Cu2MgS2Se2Sn in P2, 1 + 1 superlattice
functional: DFT-r2SCAN
mean distance from S to its 4 nearest neighbours: 2.376 Å
mean distance from Se to its 4 nearest neighbours: 2.501 Å

Cd3Mg3S2Te4 in Cm
functional: DFT-HSE06
mean distance from S to its 4 nearest neighbours: 2.542 Å

Cu3FeS2Se2 in Cmm2, 1 + 1 superlattice
functional: DFT-PBEsol
mean distance from S to its 4 nearest neighbours: 2.229 Å